Computed values

formula & symmetry & functional & computed band gap [eV] \\
\hline
SeBr₂Cl₂ & P2/c & r²SCAN+rVV10 & 2.2 \\
TlIrCl₆ (thallium iridium chloride) & R-3m & rev-vdW-DF2 & 0.3 \\
Ba₄Cd₂SbAs₃ & Cm & r²SCAN+rVV10 & 0.8 \\
LiBiTi₂O₆ (lithium bismuth titanium oxide) & R3 & G0W0 with spin-orbit coupling & 4.0 \\
LuSc2Te3 & P63/mmc & r2SCAN meta-GGA & 0.0 \\
intermetallic K₂AuBi & Cmcm & DD-r²SCANH with spin-orbit coupling & 1.6 \\
K₂CuGaP₂ (potassium copper gallium phosphide) & Pmmn & HSE06 hybrid DFT & 0.7 \\
InGa₃AsP₃ & Cm & DD-RSH-CAM with spin-orbit coupling & 1.6 \\